DFT results

Calculations on ordered Mg₀.₅Zn₀.₅S in P4̄m2, tetragonal with DFT (PBE) yield a highest zone-centre vibration of the computed cell of 341.4 cm⁻¹ and an energy of mixing from ZnS and MgS in the F-43m structure of 11.45 meV/atom.

With PET-OMat-S (machine-learned potential), we obtain for MoNiSi4 in C2/m a highest zone-centre vibration of the computed cell of 418.7 cm⁻¹.

With DFT (r2SCAN), we obtain for MgO a highest zone-centre vibration of the computed cell of 559.6 cm⁻¹.

With DFT (LDA), we obtain for CsCl in Pm3̄m, cubic a highest zone-centre vibration of the computed cell of 138.3 cm⁻¹.

Calculations on ScAlO₃ in R3̄c, rhombohedral with SevenNet-l3i5 (machine-learned potential) yield a highest zone-centre vibration of the computed cell of 722.0 cm⁻¹.

Calculations on BaSrF4 in P4/mmm with PET-MAD-S 1.6+D3(BJ) (machine-learned potential) yield a highest zone-centre vibration of the computed cell of 343.8 cm⁻¹ and an energy of mixing from BaF2 and SrF2 in the Fm-3m structure of 17.27 meV/atom.

With DFT (PBEsol), we obtain for ordered K₀.₅Li₀.₅Ta₀.₅Nb₀.₅O₃ in C2, monoclinic a highest zone-centre vibration of the computed cell of 767.0 cm⁻¹.

With DFT (PBE), we obtain for ordered In₀.₅Ga₀.₅Sb₀.₇₅P₀.₂₅ in R3m, rhombohedral a highest zone-centre vibration of the computed cell of 303.9 cm⁻¹.

With MACE-MPA-0 (machine-learned potential), we obtain for Sr₄Sb₄BiP₃ in I4mm, tetragonal a highest zone-centre vibration of the computed cell of 328.3 cm⁻¹.

With rigid-ion Morse (force field), we obtain for SrCaTiSnO₆ in Pmmm, orthorhombic a highest zone-centre vibration of the computed cell of 824.0 cm⁻¹.

Calculations on Li₂CuAgS₂ in P4̄m2, tetragonal with DFT (PBEsol) yield a highest zone-centre vibration of the computed cell of 428.1 cm⁻¹ and an energy of mixing from LiCuS and LiAgS in the P42/mmc structure of 5.21 meV/atom.

With DFT (PBE), we obtain for sulvanite-type Cu₃VSe₄ a highest zone-centre vibration of the computed cell of 335.7 cm⁻¹.

With PET-OMat-S (machine-learned potential), we obtain for V2MnGaO6 in R3 a highest zone-centre vibration of the computed cell of 709.5 cm⁻¹.

Calculations on Li2SrPbN2 in Fmmm with PET-OMat-S (machine-learned potential) yield a highest zone-centre vibration of the computed cell of 665.9 cm⁻¹.

Calculations on NaLiO in Pnma, orthorhombic with DFT (PBEsol) yield a highest zone-centre vibration of the computed cell of 557.3 cm⁻¹.

With DFT (PBEsol), we obtain for Ti2SnO6 in C222 a highest zone-centre vibration of the computed cell of 959.2 cm⁻¹.

With PET-MAD-S 1.6 (machine-learned potential), we obtain for Na2AlGaF8 in Amm2 a highest zone-centre vibration of the computed cell of 671.0 cm⁻¹.

Calculations on ZnSiO₃ in C2/m, monoclinic with rigid-ion Morse (force field) (remark: doubtful: it relaxed to a cell whose proportions differ from the given one's by over 8%) yield a highest zone-centre vibration of the computed cell of 967.1 cm⁻¹.

Calculations on an ultrathin sheet of MgSnGe₂O₄ with MACE-MPA-0 (machine-learned potential) yield a highest zone-centre vibration of the computed cell of 556.1 cm⁻¹.

With PET-MAD-S 1.6 (machine-learned potential), we obtain for Cs₂Pb₂Cl₅F in Amm2, orthorhombic a highest zone-centre vibration of the computed cell of 317.4 cm⁻¹ and an energy of mixing from CsPbF3 and CsPbCl3 in the Amm2 structure of -1.689 meV/atom.

With DFT (PBE), we obtain for Sr3NBi in Pm-3m a highest zone-centre vibration of the computed cell of 359.8 cm⁻¹.

With SevenNet-0 (machine-learned potential), we obtain for ordered Sc₀.₅Al₀.₅N in P4/mmm, tetragonal a highest zone-centre vibration of the computed cell of 647.3 cm⁻¹ and an energy of mixing from ScN and AlN in the Fm-3m structure of 166.1 meV/atom.

Calculations on ordered Zr₀.₅Ti₀.₅O₂ in P2/c, monoclinic with DFT (PBE) yield a highest zone-centre vibration of the computed cell of 779.6 cm⁻¹.

Calculations on ordered Mg₀.₂₅Zn₀.₂₅Cd₀.₂₅Hg₀.₂₅Se in Pm, monoclinic with DFT (LDA) yield a highest zone-centre vibration of the computed cell of 308.1 cm⁻¹ and an energy of mixing from MgCd2HgSe4 and MgZn2HgSe4 in the Pmm2 structure of 0.829 meV/atom.

Calculations on rhombohedral NaNbO₃ in R3c, rhombohedral with DFT (PBEsol) yield a highest zone-centre vibration of the computed cell of 903.8 cm⁻¹.

With PET-OMat-S (machine-learned potential), we obtain for Cu4ZrPd3 in Im-3m a highest zone-centre vibration of the computed cell of 226.0 cm⁻¹.

With SevenNet-l3i5 (machine-learned potential), we obtain for InAlO₃ in Cm, monoclinic a highest zone-centre vibration of the computed cell of 696.6 cm⁻¹.

With PET-OMat-S (machine-learned potential), we obtain for MgZnSe2 in P4/mmm a highest zone-centre vibration of the computed cell of 221.1 cm⁻¹ and an energy of mixing from MgSe and ZnSe in the Fm-3m structure of 7.832 meV/atom.

Calculations on Sn5GeN8 in Pm with DFT (PBEsol) yield a highest zone-centre vibration of the computed cell of 808.2 cm⁻¹.

With PET-OMat-S (machine-learned potential), we obtain for CsHgBr₃ in Pm3̄m, cubic a highest zone-centre vibration of the computed cell of 141.0 cm⁻¹.

Calculations on luzonite Al₀.₂₅Ga₀.₇₅As with DFT (PBE) yield a highest zone-centre vibration of the computed cell of 343.0 cm⁻¹ and an energy of mixing from GaAs and AlAs in the F-43m structure of 2.191 meV/atom.

Calculations on SrPbTiSnO6 in F-43m with MACE-MPA-0 (machine-learned potential) yield a highest zone-centre vibration of the computed cell of 743.6 cm⁻¹.